First-principles data

Within DFT (r2SCAN), Ca3ZnAl3Sn2 [P-62m] is found to have a shear modulus of elasticity of 35.8 GPa, a tensile modulus of 88.0 GPa, a Poisson's coefficient ν of 0.23, a density ρ of 4.00 g/cm3, an inverse volume compressibility of 54.3 GPa and an elastic anisotropy (universal index) of 0.26.
Within DFT (r2SCAN), Sr2PtSbO6 [C2/m] is found to have a shear modulus of elasticity of 47.9 GPa, a tensile modulus of 127 GPa, a Poisson's coefficient ν of 0.33, a density ρ of 6.93 g/cm3, an inverse volume compressibility of 114 GPa and an elastic anisotropy (universal index) of 2.2.
SrY2IrO6 [#14] was studied in DFT (r2SCAN), where its shear modulus of elasticity equals 52.0 GPa, its tensile modulus equals 137 GPa, its Poisson's coefficient ν equals 0.31, its density ρ equals 6.69 g/cm3, its inverse volume compressibility equals 113 GPa and its elastic anisotropy (universal index) equals 0.58.
La2Pd3CuSi4 [P-4m2] was studied in DFT (r2SCAN), where its shear modulus of elasticity equals 57.4 GPa, its tensile modulus equals 149 GPa, its Poisson's coefficient ν equals 0.30, its density ρ equals 7.09 g/cm3, its inverse volume compressibility equals 125 GPa and its elastic anisotropy (universal index) equals 0.43.
Within DFT (r2SCAN), LaCoGaN [P4/nmm] is found to have a shear modulus of elasticity of 54.3 GPa, a tensile modulus of 142 GPa, a Poisson's coefficient ν of 0.30, a density ρ of 7.23 g/cm3, an inverse volume compressibility of 118 GPa and an elastic anisotropy (universal index) of 0.18.
Within DFT (r2SCAN), Nb2NiS4 [#58] is found to have a shear modulus of elasticity of 69.9 GPa, a tensile modulus of 172 GPa, a Poisson's coefficient ν of 0.23, a density ρ of 5.32 g/cm3, an inverse volume compressibility of 104 GPa and an elastic anisotropy (universal index) of 0.14.
Within DFT (r2SCAN), YGa3Al2 [#164] is found to have a shear modulus of elasticity of 51.9 GPa, a tensile modulus of 127 GPa, a Poisson's coefficient ν of 0.23, a density ρ of 5.28 g/cm3, an inverse volume compressibility of 77.4 GPa and an elastic anisotropy (universal index) of 0.27.
Within DFT (r2SCAN), ScPd2 [#12] is found to have a shear modulus of elasticity of 51.5 GPa, a tensile modulus of 138 GPa, a Poisson's coefficient ν of 0.34, a density ρ of 8.70 g/cm3, an inverse volume compressibility of 142 GPa and an elastic anisotropy (universal index) of 0.94.